Relaxed structures from a DFT study of a free-standing 1.14 nm thick (110) film of WSi2 (I4/mmm); 5 atomic layers, with 5.6 N atoms/nm² adsorbed in an ordered layer on the top face

They can include metastable forms, forms that only their symmetry keeps from distorting, and reference structures, such as a clean host or a free molecule. Many lattices were held, and may come from another functional.

A film (1 N, 10 Si and 5 W atoms), relaxed in PBEsol:
16
Lattice="4.5148 0 0 2.227 3.9273 0 0 0 24.1" pbc="T T F"
Si 2.287 1.332 7.461
Si 4.465 2.6 7.457
W 0.003 0.002 7.611
Si 1.119 0.653 9.737
Si 5.626 3.278 9.736
W 3.373 1.966 9.794
W 4.513 0.004 12.03
Si 2.244 1.312 12.016
Si 4.495 2.623 12.015
Si 1.124 0.665 14.294
W 3.364 1.969 14.289
Si 5.603 3.275 14.292
Si 2.27 1.341 16.573
Si 4.445 2.609 16.574
W 4.501 0.011 16.805
N 4.489 0.014 18.542

A film (1 N, 10 Si and 5 W atoms), relaxed in PBEsol:
16
Lattice="4.5148 0 0 2.227 3.9273 0 0 0 24.1" pbc="T T F"
Si 2.283 1.336 7.469
Si 4.454 2.601 7.469
W 4.513 0.005 7.616
Si 1.114 0.657 9.749
Si 5.621 3.283 9.749
W 3.368 1.97 9.804
W 4.511 0.008 12.042
Si 2.242 1.32 12.035
Si 4.489 2.629 12.035
Si 1.11 0.706 14.308
W 3.346 2.007 14.294
Si 5.581 3.311 14.308
W 2.277 3.842 16.459
Si 2.348 1.187 16.713
Si 4.552 2.47 16.713
N 3.028 2.553 17.755

A film (1 N, 10 Si and 5 W atoms), relaxed in r2SCAN:
16
Lattice="4.5148 0 0 2.227 3.9273 0 0 0 24.1" pbc="T T F"
Si 2.281 1.335 7.459
Si 4.456 2.603 7.459
W 4.513 0.004 7.61
Si 1.115 0.657 9.742
Si 5.621 3.281 9.742
W 3.369 1.969 9.791
W 4.513 0.005 12.04
Si 2.244 1.317 12.035
Si 4.49 2.625 12.035
Si 1.115 0.697 14.315
W 3.35 2 14.294
Si 5.587 3.302 14.315
W 2.27 3.854 16.468
Si 2.343 1.203 16.723
Si 4.541 2.483 16.723
N 3.03 2.55 17.764

A film (1 N, 10 Si and 5 W atoms), relaxed in PBEsol:
16
Lattice="4.5148 0 0 2.227 3.9273 0 0 0 24.1" pbc="T T F"
Si 2.276 1.299 7.485
Si 4.451 2.566 7.473
W 2.222 3.896 7.625
Si 1.115 0.62 9.758
W 3.371 1.933 9.809
Si 5.62 3.244 9.757
Si 2.248 1.286 12.039
W 2.226 3.902 12.04
Si 4.491 2.595 12.052
Si 1.136 0.654 14.296
W 3.359 1.958 14.294
Si 5.6 3.25 14.329
W 0.053 0.078 16.427
Si 4.525 2.859 16.653
Si 2.343 1.474 16.787
N 5.235 1.531 17.629

A film (1 N, 10 Si and 5 W atoms), relaxed in r2SCAN:
16
Lattice="4.5148 0 0 2.227 3.9273 0 0 0 24.1" pbc="T T F"
Si 2.281 1.295 7.474
Si 4.459 2.564 7.466
W 2.228 3.892 7.617
Si 5.624 3.242 9.75
Si 1.116 0.617 9.752
W 3.373 1.93 9.8
Si 2.249 1.285 12.038
W 2.225 3.9 12.04
Si 4.49 2.592 12.05
Si 1.129 0.649 14.297
W 3.353 1.957 14.302
Si 5.596 3.252 14.34
W 0.048 0.081 16.437
Si 4.514 2.861 16.661
Si 2.341 1.47 16.8
N 5.245 1.557 17.631
